Computed values

Within r²SCAN, a sheet of α-TiBr₃ (1L nanosheet) is found to have a net spin moment of 0.25 μB per atom.

Zr₂Ti₂VN₅ (Imm2, orthorhombic) was studied in r²SCAN, where its net spin moment equals 0.16 μB per atom.

A (11-20) film of CrB₂ (approximately 7 Å thick) was studied in PBEsol, where its net spin moment equals 0.12 μB per atom.

Within LDA, the (001) surface of MnAu₂ (I4/mmm, tetragonal) (17.4 Å slab) is found to have a net spin moment of 1.34 μB per atom.

Within WC, the (010) surface of CoFe (Cmme) (7.9 Å film) is found to have a net spin moment of 2.21 μB per atom.

Within PBE, VHfTaSe₆ (R3, rhombohedral) is found to have a net spin moment of 0.20 μB per atom.

Within LDA, a sheet of CdI2-type VTe₂ (2L) is found to have a net spin moment of 0.00 μB per atom.

Within PBEsol, a (111) film of Ag (thickness ≈ 7 Å, Fe substituted for the outermost Ag) is found to have a net spin moment of 2.12 μB per atom.

Within LDA, a (001) film of AuCu5 (about 13 Å thick ({111} on the underlying cubic axes), with Ni for the outermost Cu) is found to have a net spin moment of 0.16 μB per atom.

CoPt₃Ni₂ (P4/mmm, tetragonal) was studied in PBE, where its net spin moment equals 0.71 μB per atom.

Within PBE, the (001) surface of Fe (Fm3̄m, cubic) (6.8 Å slab) (remark: doubtful) is found to have a net spin moment of 2.54 μB per atom.

MnNbSi₂ (P2₁, monoclinic) was studied in PBEsol, where its net spin moment equals 0.26 μB per atom.